orthorhombic La₂TiO₅ (001)/orthorhombic BaSiN₂ (010) interface; r2SCAN+rVV10; W_sep: 0.709 J/m²; minimum atom–atom distance between film and substrate: 2.65 Å; dipole potential step across the interface: 0.901 eV
cubic PtSn₂ (111)/trigonal calcium magnesium nitride (0001) interface; r2SCAN+rVV10 (remark: this method failed a lab check: work of separation); W_sep: 0.816 J/m²
tetragonal dicobalt boride (110)/cubic titanium nitride (100) interface, lattice match 2; r2SCAN+rVV10; W_sep: 2.93 J/m²; minimum atom–atom distance between film and substrate: 1.95 Å; contact potential difference Φ(Co₂B) − Φ(TiN): 2.05 eV
F-43m ZnS(110) on P42/mnm SnO2(100); r2SCAN+rVV10; W_sep: 0.388 J/m²; minimum atom–atom distance between film and substrate: 2.03 Å; dipole potential step across the interface: -0.374 eV
R-3 CrBr3(0001) on P63mc ZnO(0001)A; r2SCAN+rVV10; W_sep: 0.414 J/m²; minimum atom–atom distance between film and substrate: 2.92 Å; dipole potential step across the interface: 0.0918 eV
hexagonal gallium nitride (0001)A/orthorhombic strontium hydride (001) interface; r2SCAN+rVV10; W_sep: 1.45 J/m²; minimum atom–atom distance between film and substrate: 1.03 Å
cubic aluminum phosphide (100)/orthorhombic calcium chloride (110) interface, lattice match 3; r2SCAN+rVV10; W_sep: 0.937 J/m²; minimum atom–atom distance between film and substrate: 2.32 Å; dipole potential step across the interface: 0.156 eV
rhombohedral ZnPdF₆ (011̄2)/monoclinic tantalum oxynitride (100) interface; r2SCAN+rVV10; W_sep: 1.19 J/m²; minimum atom–atom distance between film and substrate: 2.02 Å; dipole potential step across the interface: 0.949 eV
tetragonal yttrium disilicide (001)/cubic lanthanum monoselenide (100) interface; r2SCAN+rVV10; W_sep: 1.43 J/m²; minimum atom–atom distance between film and substrate: 2.87 Å; contact potential difference Φ(YSi₂) − Φ(LaSe): 2.24 eV
AuCu3-type TmIn₃ (100)/cubic strontium selenide (100) interface; r2SCAN+rVV10 (remark: this method failed a lab check: work of separation); W_sep: 1.22 J/m²
tetragonal potassium azide (112)/orthorhombic potassium cuprate(III) (010) interface; r2SCAN+rVV10; W_sep: 0.334 J/m²; minimum atom–atom distance between film and substrate: 2.66 Å; dipole potential step across the interface: 2.15 eV
α-BiTaO₄ (010)/foordite tin niobate (100) interface; r2SCAN+rVV10; W_sep: 1.71 J/m²; minimum atom–atom distance between film and substrate: 2.12 Å; dipole potential step across the interface: -1.54 eV
tetragonal Ta₃B₂ (111)/orthorhombic Bi₂GeO₅ (110) interface; r2SCAN+rVV10 (remark: this method failed a lab check: work of separation); W_sep: 3.34 J/m²
cubic lanthanum monoselenide (100)/orthorhombic LaOS (201) interface, lattice match 3; r2SCAN+rVV10 (remark: this method failed a lab check: work of separation); W_sep: 1.61 J/m²
fcc silver (110)/tetragonal neodymium oxytelluride (103) interface; r2SCAN+rVV10 (remark: this method failed a lab check: work of separation); W_sep: 1.03 J/m²
Fm-3m Ag(111) on Fm-3m Li2O(111); r2SCAN+rVV10 (remark: this method failed a lab check: work of separation); W_sep: 0.542 J/m²